GGA-PBEsol predicts that Pb₃SiO₈ (Immm) (remark: doubtful: the cell and its end members may not have kept one structure) has a mixing enthalpy with respect to P42/mnm PbO₂ and P42/mnm SiO₂ of 122.4 meV/atom.